First-principles data

* HfB2 in P6/mmm, vacancy-mediated migration of vanadium, substituting for Hf, as a complex with a vacant Hf site: r2SCAN meta-GGA Bader charge on V at the saddle point 1.03 e, μ(V) at the transition state 0 Bohr magnetons, saddle-point relaxation volume -1.5 Å3, closest V-B contact in the saddle-point configuration 2.33 Å, closest V-Hf contact in the saddle-point configuration 2.56 Å
* AlRu in Pm-3m, vacancy-mediated migration of vanadium, V substituting for Ru together with an Ru vacancy as the initial state, whose lowest-energy solute-vacancy complex places V on an Al site: r2SCAN meta-GGA Bader charge on V in the most stable configuration 1.12 e, m_V, lowest-energy state 0 Bohr magnetons, relaxation volume Ω_rel of the lowest-energy state 2.0 Å3, shortest V-Ru distance in the lowest-energy state 2.40 Å, shortest V-Al distance in the lowest-energy state 2.82 Å
* RuSi in Pm-3m, V on Ru's site: r2SCAN meta-GGA V Bader charge 0.72 e, V site moment, m(V) 0 Bohr magnetons, relaxation volume -0.8 Å3, nearest V–Si separation 2.48 Å, nearest V–Ru separation 2.97 Å
* surface-hydroxylated m-HfO2(-111) (2.3 OH_t and 2.3 OH_br per nm²), V atom (in Cl2OV; bonded to O and 2 Cl, and to 2 O of the surface) of the adsorbed product of the step O-H* + VOCl3 → O-VOCl2* + HCl, coverage = 0.76/nm2: r2SCAN on r2SCAN+rVV10 geometries (remark: the product may have lower forms) Q_Bader of V (ground state) 2.13 e